Calculated properties

Crystal; Space group; Case; Functional; Remark; Result
non-crystalline In-Ga oxide of metal composition In:Ga = 1:5; -; "Ga atom (bonded to 4 O; to 5 O without the defect; 3.96 Å from the defect) at an O vacancy holding one H (charge -1; as H on metal; the missing O was bonded to 1 In and 2 Ga; nearest metals Ga at 1.3 Å, Ga at 2.0 Å, In at 2.2 Å, Ga at 3.5 Å and Ga at 3.6 Å)"; r²SCAN; "such values missed their lab check; a learned potential made the glass; metals trap two of the electrons, and in HSE06 such forms are almost never as stable as charge +1; the sign means little, as η is near 1"; "C_Q (e²qQ/h) of ⁷¹Ga -17.6 MHz; asymmetry ηQ of the quadrupole coupling tensor 0.92"
non-crystalline Ga-Zn oxide of metal composition Ga:Zn = 2:1; -; "O atom (bonded to 1 Ga and 3 Zn; 3.31 Å from the defect) at interstitial H (charge -1; as a hydroxyl; nearest metals Ga at 2.5 Å, Ga at 2.5 Å, Ga at 2.6 Å, Ga at 3.0 Å and Ga at 3.1 Å)"; LAK on r2SCAN geometries; "such values missed their lab check; a learned potential made the glass; metals trap two of the electrons; includes a lasting rearrangement of the glass"; ¹⁷O QCC (C_Q) 2.81 MHz
pristine (110) facet of Ta; -; ordered monolayer of the phosphonic acid C4H11O3P (R-PO(OH)2 → RPO3* + H2, R = butyl); r2SCAN+rVV10 on rev-vdW-DF2 geometries; this kind of calculation missed its lab check; surface density that minimises the energy per adsorbed molecule (3.72, 4.35 and 5.21 compared) 3.72 molecules/nm²
Mg-doped 3C-SiC (F-43m) with 6.25% of the Si sites substituted (3.0×10²¹ cm⁻³); -; periodic array of neutral dopants, at the undoped r2SCAN lattice, no spin-orbit coupling; r²SCAN; "not checked against measurements; its carriers are neither clearly free nor bound"; "total magnetic moment per dopant 2 μB; magnetic moment of the magnesium atom 0.06 μB; magnetization on the sites adjacent to Mg 0.74 μB"
H-covered GaN(0001); -; "reaction B(C2H5)3(g) + H* → B(C2H5)2* + C2H6(g) (exchange with a surface group; the molecule's C atom bonds to the surface group's H atom, and the rest of the molecule stays on the surface) at a surface Ga atom, H on three top atoms in four, 1.05 nm² cell"; RPBE//r2SCAN+rVV10; not checked against measurements; "precursor-state adsorption energy before reaction (negative = bound) 0.46 eV; overall reaction energy, from separated reactants to separated products 0.69 eV; reaction energy ΔE, separated reactants → adsorbed products (before desorption) 1.03 eV; energy required to desorb the gaseous product -0.34 eV"
GaP (F-43m) with C on 1.56% of the Ga sites (3.9×10²⁰ cm⁻³); -; periodic array of neutral dopants, at the undoped r2SCAN lattice, no spin-orbit coupling; LAK on r2SCAN geometries; not checked against measurements; "doping-induced shift of the lowest sublevel of the split conduction band edge (majority spin) -0.061 eV; spectral weight of the lowest level arising from conduction-band-edge splitting in the majority-spin channel 61 %; doping-induced shift of the second-lowest majority-spin CBM sublevel 0.090 eV; spectral weight of the second-lowest level into which the conduction band edge splits, majority spin 29 %"
gas-phase reaction AlCp3 → AlCp2 + Cp; -; -; a collision-limit estimate on CCSD(T)//PBE0-D3(BJ); not checked against measurements; "log10(k∞,max/s⁻¹) at 200 °C -9.1; log10(k∞,max/s⁻¹) at 300 °C -3.9; log10(k∞,max/s⁻¹) at 400 °C -0.3"
hydroxylated low-quartz SiO2(0001) with 9.7 geminal Si-OH per nm²; -; etch step (*O)2Si(OH)2 + HF(g) + NH3(g) → (*O)2SiF(OH) + H2O(g) + NH3(g) (HF replacing OH, with NH3 as the proton's relay), 1.44 nm² cell; RPBE//r2SCAN+rVV10; "r2SCAN+rVV10 missed its lab check on barriers; a barrierless path may exist; a higher saddle may lie on the way; the saddle covers only a later part of the step; the saddle covers only part of the step; the saddle may be that of another motion"; ETS − E_products(ads) 0.46 eV
cubic AlAs; F-43m; in compression along [111], other stresses relaxed; r²SCAN; past the first instability in r2SCAN; "true compressive stress at 20% compression 25.4 GPa; true compressive stress at 22% compression 26.2 GPa; true compressive stress at 23.1% compression 26.4 GPa; true compressive stress at 24% compression 26.4 GPa; true compressive stress at 25% compression 26.0 GPa; true compressive stress at 26% compression 25.1 GPa"
transition state of the gas-phase abstraction Ir(acac)3 + CH3 → Ir(CH3C(O)CHC(CH2)O)(acac)2 + CH4; -; "doublet path; acac: acetylacetonate"; ωB97X-D3(BJ); -; "bond-breaking C···H distance 1.30 angstrom; Mayer bond order (MBO) of the C–H bond being broken 0.56; incipient C–H bond distance 1.40 angstrom; MBO(C···H) for the bond being formed 0.49"
InGaZnO4; -; O primary knock-on atom (PKA), layered, Ga/Zn-ordered structure, axes b < a < c, bonded to 3 In and 1 Zn, 182-atom cell at 0 K, kicked along [0.04 1 0.49], 31° from pointing at a bonded neighbour, on a line that passes 1.1 Å from the O atom 2.6 Å ahead, one trajectory after a recoil of 20.6 eV; RPBE on r2SCAN geometries; "not checked against measurements; may be off, as a trajectory didn't conserve energy well"; maximum potential energy along the trajectory relative to the perfect crystal 15.62 eV
C on O's site with added H near the interface of amorphous SiO2 on amorphous InGaZnO4 (model 2); -; 1.9 Å into the amorphous InGaZnO4 from interface 1; HSE; "one site in one model; its depth differs with its charge"; total spin magnetization in charge state -1 0.00 μB